{"compound": "gas-phase dissociative electron attachment e⁻ + Ru(EtCp)(CO) → Ru(EtCp)⁻ + CO", "method": "r2SCAN-D4//ωB97X-D3(BJ)", "remark": "not checked against measurements; a ground state's spin is unsure", "thermochemical threshold energy at 0 K [eV]": 2.19}
{"compound": "gas-phase EI fragmentation pathway NbO(OH) + e⁻ → [NbO]⁺ + OH + 2e⁻", "method": "r2SCAN-D4//ωB97X-D3(BJ)", "remark": "not checked against measurements", "thermochemical threshold energy at 0 K [eV]": 12.11}
{"compound": "gas-phase dissociative ionization e⁻ + GeCl3(SMe) → GeCl3 + SMe⁺ + 2 e⁻", "method": "r2SCAN-D4//ωB97X-D3(BJ)", "remark": "not checked against measurements", "thermochemical threshold energy at 0 K [eV]": 11.96}
{"compound": "dissociative ionization of gaseous IrO2Br into IrOBr + O⁺ + 2 e⁻ by electron impact", "method": "PBE0-D3(BJ)//ωB97X-D3(BJ)", "remark": "not checked against measurements", "thermochemical threshold energy at 0 K [eV]": 18.73}
{"compound": "gas-phase dissociative electron attachment e⁻ + MoCl3(OiPr) → MoCl2(OiPr) + Cl⁻", "method": "ωB97M-V//ωB97X-D3(BJ)", "remark": "not checked against measurements", "thermochemical threshold energy at 0 K [eV]": -0.24}
{"compound": "process e⁻ + Ni(C2H4)(CO)3 → Ni(C2H4)(CO)2⁻ + CO (DEA, gas phase)", "method": "PBE0-D3(BJ)//ωB97X-D3(BJ)", "remark": "not checked against measurements; the double hybrid and the other functionals disagree", "thermochemical threshold energy at 0 K [eV]": 0.28}
{"compound": "the gas-phase dissociative ionization e⁻ + AlMe2(NMe3) → AlMe(NMe3)⁺ + CH3 + 2 e⁻", "method": "B2GP-PLYP-D3(BJ)//ωB97X-D3(BJ)", "remark": "not checked against measurements", "thermochemical threshold energy at 0 K [eV]": 8.15}
{"compound": "gas-phase dissociative electron attachment e⁻ + GeCl2(OtBu) → GeCl2⁻ + OtBu", "method": "B2GP-PLYP-D3(BJ)//ωB97X-D3(BJ)", "remark": "not checked against measurements", "thermochemical threshold energy at 0 K [eV]": 0.46}
{"compound": "reaction IrOCl(g) + e⁻ → IrO⁻(g) + Cl(g)", "method": "r2SCAN-D4//ωB97X-D3(BJ)", "remark": "not checked against measurements", "thermochemical threshold energy at 0 K [eV]": 2.10}
{"compound": "gas-phase negative ion formation via e⁻ + PtBr3 → PtBr2 + Br⁻", "method": "ωB97M-V//ωB97X-D3(BJ)", "remark": "not checked against measurements", "thermochemical threshold energy at 0 K [eV]": -1.78}
{"compound": "gas-phase dissociative ionization e⁻ + Hf(MeCp)Me → Hf(MeCp)⁺ + CH3 + 2 e⁻", "method": "PBE0-D3(BJ)//ωB97X-D3(BJ)", "remark": "not checked against measurements; a ground state's spin is unsure", "thermochemical threshold energy at 0 K [eV]": 8.85}
{"compound": "gas-phase ion-pair formation e⁻ + RhCp(C4H6) → RhCp⁻ + 1,3-C4H6⁺ + e⁻", "system": "ligand: butadiene", "method": "B2GP-PLYP-D3(BJ)//ωB97X-D3(BJ)", "remark": "not checked against measurements", "thermochemical threshold energy at 0 K [eV]": 11.94}